Calculated properties

compound  symmetry  system  functional  remark  E_bind for the most energetically favourable geometry found (positive if bound) [eV]
molybdenum  Im-3m  C_i–Cl_Mo defect pair, 108 atoms in the defect-free supercell  DFT-r2SCAN  not checked against measurements; the interaction reaches far, so further shells and periodic images may matter  0.904